| crystal | symmetry | method | result |
|---|---|---|---|
| In15Bi intermetallic | P-6m2 | DFT-r2SCAN | ε″ (interband, 0.5 eV) 231; ε″ (interband, 0.75 eV) 100; ε″ (interband, 1 eV) 71; ε″ (interband, 1.25 eV) 52; ε″ (interband, 1.5 eV) 33; ε″ (interband, 2 eV) 14 |
| rubidium magnesium scandium fluoride RbMgScF6 | Imma | DFT-r2SCAN | hole eff. mass (c direction) 14 m₀; a-axis hole mass mh,a 15 m₀; b-axis hole mass mh,b 26 m₀ |
| permanganate of potash | Pnma | DFT-r2SCAN | occupation n_3p per K atom 6.0; mean energy of the filled potassium 3p states measured from the valence band edge -10.51 eV; occupation n_3d per Mn atom 4.7; mean energy of the filled manganese 3d states measured from the valence band edge -4.13 eV; occupation n_2p per O atom 4.6; mean energy of the filled oxygen 2p states measured from the valence band edge -1.93 eV |
| Ti4MnPd15 intermetallic | P4/mmm | DFT-r2SCAN | calculated E_gap 0.00 eV |